crystal; theory; ionization threshold energy for electrons [eV]
1e15 cm⁻³ doped AlGa3As3P of thickness 1.5 µm; golden-rule ionisation rates on PBE orbitals with energies matched to HSE06; 3.18
0.9 µm of Ga2AsP, doped to 1e15 cm⁻³; golden-rule ionisation rates on PBE orbitals with energies matched to HSE06; 3.38
1.4 µm thick Al4AsSb3 layer with a doping concentration of 2.2 × 10¹⁶ cm⁻³; golden-rule ionisation rates on PBE orbitals with energies matched to HSE06; 2.95
1e15 cm⁻³ doped GaAs of thickness 0.92 µm; golden-rule ionisation rates on PBE orbitals with energies matched to HSE06; 3.29
1e15 cm⁻³ doped Al3InP4 of thickness 1.1 µm; golden-rule ionisation rates on PBE orbitals with energies matched to HSE06; 3.80
1e15 cm⁻³ doped GaP of thickness 1.7 µm; golden-rule ionisation rates on PBE orbitals with energies matched to HSE06; 3.66